{"compound": "WSSe", "system": "free-standing 2D crystal", "method": "PBEsol", "remark": "doubtful", "electron affinity χ [eV]": 4.0}
{"compound": "MgZnO2", "space_group": "P3m1", "system": "Cu substituting for Zn (site 2 of 2), 1 in 8", "method": "PBE+D3(BJ)", "total spin magnetic moment of the cell [μ_B]": 1, "largest local magnetic moment (spin contribution) [μ_B]": 0.569}
{"compound": "Al2PAs", "space_group": "R3m", "system": "Sn substituting for Al (next to 3 As and 1 P), 1 in 16", "method": "PBE", "substitution energy [eV]": 1.9}
{"compound": "Sn₅Ge₁₁", "space_group": "Pmm2", "system": "neutral missing Sn atom (site 2 of 3), 32-atom cell", "method": "PBE", "density of electronic states g(E) within roughly 0.4 eV on either side of the Fermi level [states/eV per atom]": 0.246}
{"compound": "(001) anatase-type SnO₂ surface", "system": "15.6 Å film", "method": "PBEsol", "remark": "doubtful: it includes the strain energy of another functional's geometry", "surface energy σ [J/m2]": 1.7}
{"compound": "(110) NiCo₂Mo₂ surface", "space_group": "I4/mmm", "system": "3.7 Å film", "method": "PET-OMat-S (machine-learned potential)", "surface energy σ [J/m2]": 2.4}
{"compound": "ReMoS₄", "space_group": "Pmma", "method": "PBE+D3(BJ)", "a-axis lattice constant [Å]": 12.05, "cell length b [Å]": 3.107, "length of lattice vector c [Å]": 5.441, "ρ_calc [g/cm3]": 6.692, "mean NN distance [Å]": 2.386, "average interlayer distance d [Å]": 6.025}
{"compound": "(001) ZrHfO₄ surface", "space_group": "P2₁/c", "system": "5.4 Å film", "method": "LDA", "electron affinity χ [eV]": 3.7}